DFT results

With DFT (r2SCAN), we obtain for the Mössbauer signal from 119Sn nuclei in Ca2MgSn2 (P4/mbm, #127) a δ(Sn) relative to CaSnO3 or SnO2 of 1.99 mm/s, a quadrupole splitting (QS) at the Sn site of 1.43 mm/s, a tin electric field gradient (Vzz) of -16.5 ×10²¹ V/m² and an asymmetry parameter η of the Sn EFG tensor of 0.52.

With r²SCAN+SOC, we obtain for ZrNbO4F (P2221) a hole-band spin splitting of 0.00 meV, an energy separation of the spin-split conduction bands of 0.00 meV and a k-linear conduction-band spin-splitting coefficient of 0.07 eV Å.

With r²SCAN+U, we obtain for NiCr3P6Te2O24 (P1) a distance to the convex hull of 92 meV/atom, a crystallographic density Dx of 3.84 g/cm³ and an E_form (SOC) of -2.107 eV/atom.

Calculations on AuSc6Se3S2 (C2/m) with DFT (r2SCAN) yield a volume-normalised absorption cross-section of a small spherical particle in water over 400–700 nm of 37 μm²/μm³ and a volume-normalised absorption cross-section of a small spherical particle in water over 700–1350 nm of 6.5 μm²/μm³.

With r²SCAN+rVV10, we obtain for C20H14Br2O2 (P-1, #2) a shortest C–H bond length of 1.08 Å, a shortest C–C distance of 1.34 Å, a shortest C–O bond length of 1.36 Å and a shortest C–Br bond length of 1.90 Å.

Calculations on Sc3Mg7 (C2/m, #12) with DFT (r2SCAN) yield a C46 of -9.8 GPa.

With DFT (r2SCAN), we obtain for ZnNbF6 (C2/m) an effective mass of holes at 7° to the bc-plane normal of 14 m₀, a b-axis hole mass mh,b of 19 m₀ and a mh at 7° to [001] of 30 m₀.

Calculations on Mg8Au (I4/mmm, #139) with DFT (r2SCAN) yield a density of states at the Fermi energy including spin-orbit interaction of 0.36 per eV per atom.

With DFT (r2SCAN), we obtain for BaCa2In6O12 (P-6) a valence-band separation Ev1 − Ev2 of 0.01 eV.

Calculations on CaCdSn (P-62m, #189) with DFT (r2SCAN) yield a mean Bader basin volume V_Bader of Ca of 15.4 Å³, a mean Bader basin volume V_Bader of Cd of 26.1 Å³ and a mean Bader basin volume V_Bader of Sn of 37.9 Å³.

Calculations on Ta3NbFe2 (P4/mmm) with DFT (r2SCAN) yield a width of the photon-energy range with hyperbolic dispersion of 0.00 eV and an average interband ε₂ between 800 and 2500 nm of 56.

Calculations on Li2PbSiSeS3 (Cm, #8) with DFT (r2SCAN) yield a computed E_gap of 2.5 eV.

With DFT (r2SCAN), we obtain for Li6PaO6 (R-3m, #166) an average interband ε₂ between 800 and 2500 nm of 2.2.

With DFT (r2SCAN), we obtain for Y2Co3Al (P63/mmc, #194) an ε1 at 633 nm of -3.1 and an ε2 at 633 nm of 21.

With DFT (r2SCAN), we obtain for Np3Se4 (I-43d, #220) a magnetization M of 1.9 μB/atom.

With DFT (r2SCAN), we obtain for Ta2Rh5Ge (Pbam, #55) an electron occupation of the 4p subshell per germanium atom of 2.9 and a mean energy of the filled germanium 4p states measured from the Fermi level of -5.13 eV.

Calculations on CdTe with r²SCAN+SOC yield a depth of the split-off band below the valence-band maximum of 0.83 eV, a hole-band spin splitting of 0.00 meV and an energy separation of the spin-split conduction bands of 0.00 meV.

With DFT (r2SCAN), we obtain for BaNi4Sb2 (R-3m, #166) a density of states at the Fermi energy including spin-orbit interaction of 0.51 per eV per atom.

With DFT (r2SCAN), we obtain for Y3CuGa2Al3 (P-62m, #189) a compression modulus of 86 GPa.

With DFT (r2SCAN), we obtain for YbSn (P4/mmm, #123) a compression modulus of 51 GPa.

Calculations on Sr2OBr2 (Ibam) with r²SCAN+rVV10 yield a distance to the convex hull of 17 meV/atom, an atomisation energy per atom of 4.64 eV/atom and a crystallographic density Dx of 4.34 g/cm³.

Calculations on Y2Sc4Te9 (P-3c1, #165) with r²SCAN+rVV10 yield a computed E_gap of 0.9 eV.

Calculations on Mg3In5 (I4/mmm, #139) with DFT (r2SCAN) yield a formation energy per atom of -0.1 eV/atom.

Calculations on GdHIBr (P63mc) with r²SCAN+rVV10 yield a magnetization M of 0.0 μB/atom.